DFT results

[optB88-vdW] Ir6NiRu (space group Cmmm, no. 65) (remark: doubtful: it includes the strain energy of another functional's geometry): energy of mixing from Ir3Ni and Ir3Ru in the I4/mmm structure = 10.74 meV/atom